Calculated properties

Calculations on Ru5Si3 in No. 193 with r2SCAN meta-GGA yield a Bader partial charge averaged over Ru sites of -0.45 e and a Bader partial charge averaged over Si sites of 0.76 e.

With r2SCAN+U, we obtain for TaMnSr2O6 in No. 12 a Bader partial charge averaged over Sr sites of 1.63 e, a Bader partial charge averaged over Mn sites of 1.87 e, a Bader partial charge averaged over Ta sites of 2.97 e and a Bader partial charge averaged over O sites of -1.35 e.